Simulation summary

reaction Rh(CH2CHCHCH2)(Cp)* → Rh(Cp)* + CH2CHCHCH2* on Rh(111) precovered with 7.6 CO per nm², supercell area of 1.57 nm² | rev-vdW-DF2 (remark: this method missed its lab check on clean surfaces' barriers; an adsorbate's ring lies on the surface, and has nearly left its metal; a lower path may have been missed; DFT didn't follow the whole path) | activation barrier from the adsorbed reactant: 1.13 eV